Relaxed structures from a DFT study of these cases:
- the reaction Fe(hfac)2* + Hhfac(g) → Fe(hfac)3* + H* (on O) at a top Fe atom (originally bonded to 5 O) on bare α-Fe2O3(01-12)
- the reaction Fe(hfac)3* + 3 H* (on O) → Fe vacancy holding 3 H + Fe(hfac)3(g) at a top Fe atom (originally bonded to 5 O) on bare α-Fe2O3(01-12)
- the reaction Fe* + 3 Hhfac(g) → Fe vacancy holding 3 H + Fe(hfac)3(g) at a top Fe atom (originally bonded to 5 O) on bare α-Fe2O3(01-12)
- the etch reaction 1/2 Fe2O3(s) + 3 Hhfac(g) → Fe(hfac)3(g) + 1.5 H2O(g) of bulk Fe2O3 (R-3c)
- a top Fe atom (originally bonded to 5 O) carrying 2 hfac (the surface has 2 H on its O atoms) on bare α-Fe2O3(01-12)
- a top Fe atom (originally bonded to 5 O) carrying 3 hfac (the surface has 3 H on its O atoms) on bare α-Fe2O3(01-12)

They can include metastable forms and reference structures, such as a clean host or a free molecule. Learned potentials proposed many of the starting structures, and made any amorphous part.

A slab (C15F18Fe60H6O96), relaxed in r2SCAN+rVV10 with the first 50 atoms held:
195
Lattice="11.3597 0 0 0.7456 11.8824 0 0 0 30" pbc="T T F"
O 6.756 0.322 6.004
O 8.846 2.264 6
O 2.361 2.699 6.004
O 4.451 4.641 6
O 9.326 5.075 6.004
O 11.416 7.017 6
O 4.932 7.452 6.004
O 7.021 9.393 6
O 11.896 9.828 6.004
O 2.627 11.77 6
Fe 8.543 0.451 6.428
Fe 1.007 1.45 6.427
Fe 4.148 2.827 6.428
Fe 7.972 3.827 6.427
Fe 11.113 5.204 6.428
Fe 3.577 6.203 6.427
Fe 6.718 7.58 6.428
Fe 10.542 8.58 6.427
Fe 2.323 9.957 6.428
Fe 6.147 10.956 6.427
O 10.634 0.677 7.007
O 4.448 0.952 7.003
O 6.24 3.054 7.007
O 11.413 3.328 7.003
O 1.845 5.43 7.007
O 7.018 5.705 7.003
O 8.81 7.807 7.007
O 2.623 8.081 7.003
O 4.415 10.183 7.007
O 9.588 10.458 7.003
Fe 2.974 0.043 7.816
Fe 6.285 1.32 7.816
Fe 9.939 2.419 7.816
Fe 1.891 3.697 7.816
Fe 5.544 4.796 7.816
Fe 8.855 6.073 7.816
Fe 1.149 7.172 7.816
Fe 4.461 8.45 7.816
Fe 8.114 9.549 7.816
Fe 11.426 10.826 7.816
O 8.187 1.076 8.26
O 1.725 1.498 8.261
O 3.792 3.453 8.26
O 8.69 3.874 8.261
O 10.757 5.829 8.26
O 4.295 6.251 8.261
O 6.363 8.206 8.26
O 11.26 8.627 8.261
O 1.968 10.582 8.26
O 6.865 11.004 8.261
O 5.607 1.517 9.609
O 10.472 1.963 9.612
O 1.212 3.897 9.604
O 6.081 4.329 9.612
O 8.176 6.262 9.611
O 1.677 6.718 9.606
O 3.776 8.643 9.605
O 8.646 9.076 9.602
O 10.748 11.026 9.607
O 4.253 11.464 9.612
Fe 8.846 0.635 9.987
Fe 0.995 1.81 9.988
Fe 4.457 3.01 9.983
Fe 7.969 4.18 9.989
Fe 11.417 5.396 9.983
Fe 3.555 6.57 9.983
Fe 7.015 7.755 9.986
Fe 10.527 8.953 9.98
Fe 2.638 10.145 9.983
Fe 6.141 11.315 9.986
O 3.708 4.809 10.748
O 6.257 9.546 10.719
O 1.137 0.055 10.761
O 2.908 2.166 10.753
O 8.1 2.425 10.769
O 9.873 4.542 10.759
O 5.468 6.913 10.756
O 10.669 7.193 10.754
O 1.08 9.314 10.76
O 8.046 11.669 10.751
Fe 3.083 0.4 11.512
Fe 6.528 1.581 11.532
Fe 10.023 2.79 11.528
Fe 2.155 3.974 11.502
Fe 5.642 5.147 11.502
Fe 9.101 6.358 11.52
Fe 1.205 7.566 11.529
Fe 4.727 8.714 11.528
Fe 8.182 9.885 11.494
Fe 11.701 11.091 11.536
O 4.953 0.256 11.905
O 9.807 0.717 11.89
O 0.544 2.657 11.892
O 5.39 3.083 11.912
O 7.512 5.008 11.906
O 1.005 5.477 11.871
O 3.095 7.395 11.888
O 7.96 7.835 11.906
O 10.067 9.793 11.879
O 3.574 10.212 11.898
O 2.343 0.711 13.235
O 4.899 5.44 13.233
O 9.797 5.873 13.225
O 7.412 10.12 13.181
O 7.206 1.145 13.256
O 9.285 3.053 13.303
O 2.783 3.539 13.253
O 11.835 7.898 13.26
O 5.363 8.262 13.261
O 0.971 10.656 13.296
Fe 9.107 0.956 13.641
Fe 11.691 5.676 13.635
Fe 3.673 6.887 13.637
Fe 1.185 2.225 13.661
Fe 4.631 3.323 13.682
Fe 8.059 4.55 13.696
Fe 10.494 9.426 13.7
Fe 2.862 10.446 13.677
Fe 6.319 11.516 13.664
Fe 7.353 8.198 13.763
O 10.977 1.416 14.494
O 4.808 1.539 14.531
O 6.584 3.647 14.514
O 0.412 3.983 14.473
O 2.154 6.045 14.468
O 7.348 6.35 14.503
O 9.189 8.352 14.462
O 2.915 8.701 14.502
O 4.74 10.773 14.501
O 10.065 11.159 14.482
Fe 9.414 6.546 15.035
Fe 1.258 7.812 15.021
Fe 3.095 0.73 15.085
Fe 6.682 1.81 15.051
Fe 10.155 3.217 15.115
Fe 5.646 5.533 15.07
Fe 4.876 8.865 15.051
Fe 11.97 11.481 15.089
H 8.229 11.348 15.233
Fe 2.426 4.188 15.296
O 2.205 2.303 15.443
O 7.335 11.703 15.41
O 4.274 4.273 15.476
O 9.12 4.723 15.46
O 11.197 6.686 15.539
O 4.685 7.043 15.474
O 2.42 11.407 15.468
O 8.569 1.8 15.564
O 6.672 8.963 15.646
O 11.718 9.451 15.697
H 6.976 9.881 15.771
H 10.952 9.209 16.234
O 1.528 4.494 17.083
O 10.709 0.378 17.192
F 2.367 7.101 17.185
Fe 8.893 1.303 17.291
F 4.354 0.338 17.367
O 10.162 3.099 17.355
O 6.806 1.557 17.501
F 9.223 8.268 17.556
O 9.054 11.206 17.638
C 0.884 5.311 17.762
F 7.645 3.856 17.891
F 4.154 2.408 17.994
C 10.005 4.21 17.966
F 1.701 0.874 18.106
C 10.929 5.201 18.236
C 1.657 6.575 18.208
C 11.821 11.499 18.157
F 8.303 5.856 18.33
C 9.705 10.401 18.339
F 2.662 10.598 18.295
C 4.64 1.222 18.354
C 6.159 1.304 18.547
C 8.598 4.56 18.504
C 8.991 9.071 18.622
C 1.913 11.658 18.623
F 0.867 7.553 18.68
H 10.556 6.049 18.79
F 7.684 9.218 18.763
C 11.029 10.556 18.775
F 2.53 6.254 19.166
O 8.956 1.515 19.282
F 4.016 0.813 19.46
H 11.45 9.89 19.512
F 9.475 8.452 19.707
C 6.673 1.136 19.834
F 8.512 4.311 19.825
F 1.937 11.765 19.966
C 8.029 1.286 20.104
H 5.996 0.934 20.647
C 8.523 1.137 21.551
F 9.963 11.871 21.658
F 9.334 2.142 21.879
F 7.522 1.095 22.437

A slab (C15F18Fe60H6O96), relaxed in r2SCAN+rVV10 with the first 50 atoms held:
195
Lattice="11.3597 0 0 0.7456 11.8824 0 0 0 30" pbc="T T F"
O 6.756 0.322 6.004
O 8.846 2.264 6
O 2.361 2.699 6.004
O 4.451 4.641 6
O 9.326 5.075 6.004
O 11.416 7.017 6
O 4.932 7.452 6.004
O 7.021 9.393 6
O 11.896 9.828 6.004
O 2.627 11.77 6
Fe 8.543 0.451 6.428
Fe 1.007 1.45 6.427
Fe 4.148 2.827 6.428
Fe 7.972 3.827 6.427
Fe 11.113 5.204 6.428
Fe 3.577 6.203 6.427
Fe 6.718 7.58 6.428
Fe 10.542 8.58 6.427
Fe 2.323 9.957 6.428
Fe 6.147 10.956 6.427
O 10.634 0.677 7.007
O 4.448 0.952 7.003
O 6.24 3.054 7.007
O 11.413 3.328 7.003
O 1.845 5.43 7.007
O 7.018 5.705 7.003
O 8.81 7.807 7.007
O 2.623 8.081 7.003
O 4.415 10.183 7.007
O 9.588 10.458 7.003
Fe 2.974 0.043 7.816
Fe 6.285 1.32 7.816
Fe 9.939 2.419 7.816
Fe 1.891 3.697 7.816
Fe 5.544 4.796 7.816
Fe 8.855 6.073 7.816
Fe 1.149 7.172 7.816
Fe 4.461 8.45 7.816
Fe 8.114 9.549 7.816
Fe 11.426 10.826 7.816
O 8.187 1.076 8.26
O 1.725 1.498 8.261
O 3.792 3.453 8.26
O 8.69 3.874 8.261
O 10.757 5.829 8.26
O 4.295 6.251 8.261
O 6.363 8.206 8.26
O 11.26 8.627 8.261
O 1.968 10.582 8.26
O 6.865 11.004 8.261
O 5.609 1.508 9.61
O 10.468 1.953 9.611
O 1.212 3.897 9.602
O 6.083 4.329 9.604
O 8.181 6.271 9.606
O 1.676 6.717 9.606
O 3.775 8.652 9.604
O 8.649 9.088 9.608
O 10.744 11.017 9.61
O 4.253 11.466 9.615
Fe 8.846 0.625 9.986
Fe 0.994 1.798 9.987
Fe 4.461 3.003 9.979
Fe 7.966 4.176 9.989
Fe 11.413 5.394 9.983
Fe 3.557 6.576 9.981
Fe 7.025 7.77 9.985
Fe 10.526 8.958 9.983
Fe 2.629 10.149 9.988
Fe 6.143 11.317 9.987
O 2.91 2.162 10.748
O 3.709 4.811 10.737
O 5.472 6.927 10.745
O 6.267 9.556 10.731
O 1.133 0.048 10.771
O 8.095 2.418 10.777
O 9.875 4.535 10.752
O 10.666 7.193 10.754
O 1.072 9.311 10.766
O 8.044 11.67 10.765
Fe 3.086 0.401 11.519
Fe 6.535 1.568 11.549
Fe 10.022 2.782 11.516
Fe 2.154 3.977 11.481
Fe 5.644 5.162 11.487
Fe 9.098 6.362 11.511
Fe 1.207 7.551 11.523
Fe 4.729 8.726 11.52
Fe 8.181 9.898 11.536
Fe 11.694 11.081 11.561
O 4.954 0.255 11.921
O 9.79 0.701 11.89
O 0.544 2.647 11.869
O 5.395 3.081 11.877
O 7.519 5.014 11.873
O 1.003 5.468 11.879
O 3.097 7.403 11.877
O 7.966 7.847 11.899
O 10.065 9.803 11.932
O 3.574 10.22 11.907
O 2.35 0.721 13.247
O 2.797 3.519 13.229
O 4.897 5.462 13.202
O 9.772 5.837 13.223
O 11.838 7.886 13.238
O 5.369 8.279 13.248
O 7.432 10.151 13.234
O 7.151 1.102 13.331
O 9.278 3.017 13.296
O 0.966 10.655 13.317
Fe 9.05 0.993 13.618
Fe 1.135 2.213 13.643
Fe 4.683 3.312 13.642
Fe 11.647 5.631 13.647
Fe 3.693 6.907 13.623
Fe 8.114 4.545 13.654
Fe 10.515 9.358 13.741
Fe 2.883 10.457 13.687
Fe 6.372 11.592 13.69
Fe 7.367 8.172 13.751
O 10.993 1.359 14.439
O 6.582 3.712 14.405
O 4.819 1.564 14.531
O 0.404 3.931 14.456
O 2.176 6.034 14.455
O 7.363 6.338 14.469
O 9.196 8.301 14.459
O 2.92 8.707 14.489
O 4.792 10.807 14.526
O 10.03 11.206 14.656
Fe 1.265 7.765 14.993
Fe 4.894 8.892 15.041
Fe 3.111 0.773 15.073
Fe 2.469 4.173 15.101
Fe 5.661 5.554 15.054
Fe 9.398 6.49 15.095
Fe 12.036 11.467 15.102
Fe 6.686 2 15.206
Fe 10.124 3.115 15.218
O 4.273 4.286 15.424
O 2.202 2.33 15.507
O 9.111 4.649 15.464
O 11.221 6.606 15.461
O 4.682 7.066 15.454
O 2.47 11.427 15.501
O 8.579 1.737 15.569
O 6.711 8.902 15.604
O 11.698 9.404 15.571
H 7.158 9.756 15.685
O 7.356 11.82 15.68
H 11.05 9.283 16.282
Fe 9.233 11.798 16.337
H 6.798 11.601 16.478
O 10.892 2.819 17.037
O 11.299 11.823 17.042
O 6.285 2.57 17.072
F 6.604 5.322 17.125
O 9.003 9.934 17.081
F 1.542 4.59 17.251
F 8.792 6.969 17.372
C 0.5 2.482 17.738
O 6.079 11.154 17.804
C 0.012 0.096 18.018
F 10.586 8.04 17.954
C 8.511 9.232 18.01
C 6.714 3.157 18.091
C 1.425 3.624 18.208
C 6.235 4.616 18.244
C 9.289 7.92 18.237
F 1.495 9.736 18.182
O 8.075 0.504 18.25
C 0.743 1.222 18.315
F 4.915 4.695 18.345
F 2.647 3.21 18.518
C 6.31 10.291 18.658
C 7.381 9.377 18.792
C 0.946 10.732 18.893
H 1.507 1.147 19.075
C 7.48 2.645 19.131
F 4.187 9.386 19.145
C 7.996 1.348 19.166
F 0.893 4.222 19.279
F 6.78 5.259 19.277
F 11.109 10.308 19.332
F 9.174 7.412 19.458
H 7.268 8.649 19.582
C 5.168 10.129 19.692
H 7.62 3.261 20.005
F 1.718 10.956 19.957
F 4.651 11.319 20.014
C 8.559 0.873 20.526
F 9.906 0.935 20.512
F 5.547 9.527 20.828
F 8.95 11.492 20.763
F 8.137 1.621 21.553

A slab (C15F18Fe60H6O96), relaxed in r2SCAN+rVV10 with the first 50 atoms held:
195
Lattice="11.3597 0 0 0.7456 11.8824 0 0 0 30" pbc="T T F"
O 6.756 0.322 6.004
O 8.846 2.264 6
O 2.361 2.699 6.004
O 4.451 4.641 6
O 9.326 5.075 6.004
O 11.416 7.017 6
O 4.932 7.452 6.004
O 7.021 9.393 6
O 11.896 9.828 6.004
O 2.627 11.77 6
Fe 8.543 0.451 6.428
Fe 1.007 1.45 6.427
Fe 4.148 2.827 6.428
Fe 7.972 3.827 6.427
Fe 11.113 5.204 6.428
Fe 3.577 6.203 6.427
Fe 6.718 7.58 6.428
Fe 10.542 8.58 6.427
Fe 2.323 9.957 6.428
Fe 6.147 10.956 6.427
O 10.634 0.677 7.007
O 4.448 0.952 7.003
O 6.24 3.054 7.007
O 11.413 3.328 7.003
O 1.845 5.43 7.007
O 7.018 5.705 7.003
O 8.81 7.807 7.007
O 2.623 8.081 7.003
O 4.415 10.183 7.007
O 9.588 10.458 7.003
Fe 2.974 0.043 7.816
Fe 6.285 1.32 7.816
Fe 9.939 2.419 7.816
Fe 1.891 3.697 7.816
Fe 5.544 4.796 7.816
Fe 8.855 6.073 7.816
Fe 1.149 7.172 7.816
Fe 4.461 8.45 7.816
Fe 8.114 9.549 7.816
Fe 11.426 10.826 7.816
O 8.187 1.076 8.26
O 1.725 1.498 8.261
O 3.792 3.453 8.26
O 8.69 3.874 8.261
O 10.757 5.829 8.26
O 4.295 6.251 8.261
O 6.363 8.206 8.26
O 11.26 8.627 8.261
O 1.968 10.582 8.26
O 6.865 11.004 8.261
O 5.612 1.515 9.608
O 10.466 1.954 9.611
O 1.206 3.895 9.601
O 6.084 4.336 9.607
O 8.182 6.267 9.61
O 1.67 6.714 9.611
O 3.772 8.649 9.604
O 8.655 9.087 9.609
O 10.743 11.013 9.611
O 4.26 11.471 9.609
Fe 8.848 0.628 9.984
Fe 0.99 1.794 9.986
Fe 4.466 3.01 9.977
Fe 7.969 4.183 9.989
Fe 11.405 5.388 9.984
Fe 3.554 6.575 9.98
Fe 7.029 7.766 9.984
Fe 10.533 8.95 9.988
Fe 2.628 10.148 9.988
Fe 6.149 11.315 9.989
O 2.91 2.171 10.741
O 3.704 4.813 10.737
O 5.469 6.927 10.745
O 6.27 9.555 10.722
O 1.135 0.046 10.753
O 8.093 2.426 10.776
O 9.87 4.534 10.766
O 10.662 7.186 10.765
O 1.077 9.298 10.767
O 8.048 11.674 10.761
Fe 3.095 0.412 11.497
Fe 6.538 1.575 11.55
Fe 10.018 2.773 11.521
Fe 2.15 3.966 11.48
Fe 5.643 5.168 11.491
Fe 9.099 6.358 11.544
Fe 1.203 7.545 11.523
Fe 4.737 8.721 11.515
Fe 8.213 9.901 11.514
Fe 11.682 11.077 11.553
O 4.961 0.264 11.916
O 9.779 0.701 11.884
O 0.539 2.642 11.878
O 5.396 3.089 11.879
O 7.515 5.02 11.893
O 0.995 5.455 11.879
O 3.089 7.401 11.885
O 7.959 7.848 11.89
O 3.596 10.228 11.884
O 10.082 9.793 11.955
O 2.363 0.742 13.227
O 2.794 3.533 13.222
O 4.884 5.472 13.203
O 5.389 8.289 13.241
O 7.44 10.159 13.209
O 1.025 10.687 13.246
O 7.147 1.114 13.332
O 9.277 3.007 13.303
O 9.744 5.836 13.274
O 11.803 7.793 13.277
Fe 9.046 0.966 13.625
Fe 4.682 3.319 13.638
Fe 11.615 5.663 13.62
Fe 3.648 6.893 13.637
Fe 2.908 10.502 13.649
Fe 1.095 2.195 13.661
Fe 8.135 4.533 13.658
Fe 7.368 8.235 13.723
Fe 6.4 11.602 13.683
Fe 10.498 9.329 13.81
O 10.97 1.312 14.445
O 6.58 3.731 14.426
O 9.167 8.262 14.429
O 2.959 8.73 14.442
O 4.814 1.588 14.54
O 0.382 3.953 14.479
O 2.134 6.056 14.493
O 7.328 6.365 14.52
O 4.817 10.823 14.519
O 9.985 11.19 14.653
Fe 3.105 0.79 15.046
Fe 5.631 5.556 15.047
Fe 1.294 7.933 14.99
Fe 4.896 8.897 15.012
Fe 2.454 4.176 15.067
Fe 12.033 11.323 15.088
Fe 6.658 2.029 15.25
Fe 10.117 3.075 15.223
Fe 9.196 6.499 15.251
O 4.253 4.291 15.426
O 11.712 9.43 15.436
O 2.18 2.335 15.492
O 9.103 4.618 15.485
O 4.66 7.074 15.459
O 2.483 11.427 15.471
O 8.547 1.721 15.571
O 11.198 6.592 15.621
O 6.687 9.023 15.627
O 7.342 11.847 15.676
H 6.776 11.288 16.223
H 11.454 5.925 16.271
H 7.076 8.414 16.268
Fe 9.227 11.786 16.342
O 8.781 7.319 17.035
O 11.289 11.744 16.985
O 6.294 2.601 17.128
O 10.891 2.74 17.051
F 6.536 5.422 17.167
F 1.501 4.512 17.334
O 8.614 10.147 17.392
C 0.492 2.369 17.746
F 1.958 9.784 17.938
C 0.78 11.843 17.931
C 6.76 3.253 18.097
C 1.444 3.481 18.237
O 8.396 0.733 18.254
C 0.739 1.091 18.283
F 4.847 4.66 18.311
C 6.169 4.667 18.26
F 9.618 5.134 18.324
C 8.966 7.421 18.27
F 2.684 3.056 18.436
C 8.189 9.72 18.486
F 6.639 11.535 18.557
C 1.096 10.525 18.658
F 11.343 9.806 18.83
C 9.772 6.305 18.948
F 11.08 6.627 18.881
H 1.517 0.996 19.026
C 7.689 2.874 19.049
C 8.498 8.476 19.049
C 8.377 1.655 19.081
F 6.63 5.335 19.322
C 7.218 10.595 19.317
F 0.989 4.009 19.377
F 6.236 9.835 19.828
H 7.887 3.562 19.858
F 1.654 10.73 19.859
H 8.352 8.328 20.11
F 9.454 6.14 20.237
F 7.825 11.2 20.349
F 9.794 0.252 20.401
C 9.219 1.453 20.366
F 10.191 2.385 20.436
F 8.463 1.585 21.466

A molecule (C15F18FeH3O6, net moment 5 μB), relaxed in r2SCAN+rVV10:
43
C15F18FeH3O6
Fe 0.02 0.328 0.054
O 0.463 0.351 -1.896
C 0.221 -0.556 -2.735
C 0.981 -0.384 -4.059
F 0.633 0.774 -4.634
F 2.297 -0.359 -3.83
F 0.726 -1.372 -4.926
C -0.647 -1.634 -2.579
C -1.425 -1.753 -1.429
C -2.397 -2.934 -1.295
F -2.424 -3.706 -2.387
F -2.019 -3.697 -0.257
F -3.636 -2.496 -1.061
O -1.431 -0.985 -0.431
H -0.753 -2.354 -3.373
O -1.222 1.877 -0.034
C -0.966 3.104 0.079
C -2.203 4.004 -0.078
F -2.751 3.813 -1.283
F -3.112 3.695 0.851
F -1.906 5.303 0.044
C 0.276 3.685 0.322
C 1.41 2.891 0.474
C 2.768 3.557 0.749
F 2.675 4.89 0.821
F 3.266 3.111 1.907
F 3.63 3.25 -0.225
O 1.472 1.635 0.415
H 0.36 4.756 0.397
O -0.445 0.025 1.973
C -0.346 -1.056 2.611
C -1.096 -1.046 3.952
F -0.6 -0.085 4.74
F -0.994 -2.211 4.602
F -2.392 -0.794 3.749
C 0.364 -2.193 2.232
C 1.134 -2.189 1.072
C 1.932 -3.446 0.692
F 1.841 -4.411 1.613
F 3.221 -3.148 0.522
F 1.457 -3.932 -0.467
O 1.264 -1.247 0.246
H 0.355 -3.064 2.865

A molecule (C15F18FeH3O6, net moment 1 μB), relaxed in r2SCAN+rVV10:
43
C15F18FeH3O6
Fe 0.046 -0.087 0.107
O 0.543 0.402 -1.639
C -0.234 0.28 -2.631
C 0.348 0.902 -3.905
F -0.473 0.769 -4.953
F 0.563 2.21 -3.71
F 1.514 0.328 -4.212
C -1.478 -0.333 -2.669
C -2.002 -0.971 -1.547
C -3.32 -1.749 -1.663
F -3.108 -3.044 -1.399
F -4.209 -1.282 -0.783
F -3.854 -1.656 -2.887
O -1.505 -1.029 -0.39
H -2.022 -0.367 -3.598
O -1.017 1.462 0.15
C -0.527 2.627 0.238
C -1.588 3.719 0.067
F -2.159 3.605 -1.139
F -2.541 3.592 0.994
F -1.069 4.948 0.166
C 0.795 2.979 0.473
C 1.764 2.009 0.719
C 3.183 2.436 1.116
F 3.328 3.766 1.11
F 3.465 1.992 2.346
F 4.073 1.916 0.268
O 1.622 0.756 0.692
H 1.062 4.021 0.532
O -0.429 -0.438 1.911
C -0.123 -1.486 2.539
C -0.686 -1.501 3.968
F -0.247 -0.433 4.643
F -0.322 -2.598 4.642
F -2.021 -1.457 3.934
C 0.637 -2.56 2.09
C 1.176 -2.563 0.809
C 2.034 -3.751 0.351
F 2.123 -4.701 1.288
F 3.271 -3.337 0.058
F 1.504 -4.299 -0.748
O 1.058 -1.682 -0.085
H 0.823 -3.393 2.747

A molecule (C15F18FeH3O6, net moment 5 μB), relaxed in r2SCAN+rVV10:
43
C15F18FeH3O6
Fe -0.15 0.192 0.32
O -1.195 -0.95 -0.972
C -1.963 -0.518 -1.871
C -2.252 -1.548 -2.973
F -1.105 -1.85 -3.601
F -2.747 -2.671 -2.448
F -3.117 -1.094 -3.887
C -2.538 0.749 -1.951
C -2.308 1.694 -0.956
C -3.056 3.036 -1
F -3.836 3.152 0.082
F -3.832 3.15 -2.086
F -2.186 4.048 -1.001
O -1.543 1.58 0.039
H -3.204 0.982 -2.765
O -0.986 -0.683 1.896
C -0.563 -0.682 3.082
C -1.309 -1.666 3.998
F -2.603 -1.333 4.059
F -1.217 -2.906 3.51
F -0.821 -1.67 5.245
C 0.452 0.11 3.611
C 1.079 1.074 2.824
C 2.153 1.978 3.449
F 1.804 3.261 3.327
F 3.316 1.796 2.812
F 2.346 1.718 4.748
O 0.864 1.32 1.608
H 0.721 0.011 4.649
O 1.263 -1.241 0.36
C 1.996 -1.608 -0.595
C 2.762 -2.911 -0.312
F 3.515 -2.764 0.784
F 1.899 -3.908 -0.097
F 3.563 -3.263 -1.324
C 2.174 -0.96 -1.816
C 1.579 0.275 -2.054
C 1.809 0.976 -3.402
F 2.646 0.301 -4.196
F 0.634 1.093 -4.041
F 2.304 2.201 -3.214
O 0.833 0.926 -1.275
H 2.817 -1.396 -2.562
